Simulation summary

PBEsol predicts that Si: silicon with 3 B and 1 Ga added, and 3 Si removed, in charge state −1, structure b163b7 has an energy referenced to the starting point of -0.93 eV.